{"formula": "CaP4", "sg": "P21/c", "case": "(10-2) surface, ending in P over P and Ca, from the bulk band edges", "xc": "DFT-HSE06", "EA [eV]": 3.4}
{"formula": "Si₂(CN₂)N₂", "sg": "Aea2", "case": "Ga_C, in equilibrium with the host's decomposition products", "xc": "r2SCAN with HSE06 band edges", "remark": "further charges may be stable", "formation energy at the VBM for charge state 0 [eV]": 4.65, "formation energy at the VBM for charge state -1 [eV]": 6.80}